First-principles data

When A15 HgZr₃ (crystal structure from r2SCAN) is calculated with HSE06, the average Fermi velocity is 4.42 ×10⁵ m/s.
When GaNiLa in P2₁/c, No. 14 (r2SCAN-optimized geometry with lattice parameters a < b < c) is calculated with GGA-PBEsol, the average Fermi velocity is 2.87 ×10⁵ m/s.
We ran r²SCAN + spin-orbit coupling on Ni₄LaSi in Cmmm, No. 65 (DFT-r2SCAN optimised structure, c0 < a0 < b0) and found that its average Fermi velocity is 3.72 ×10⁵ m/s.
When Ir₇Mg₄As₆ in Im-3m, No. 229 (crystal structure from r2SCAN) is calculated with GGA-PBEsol, the average Fermi velocity is 4.04 ×10⁵ m/s.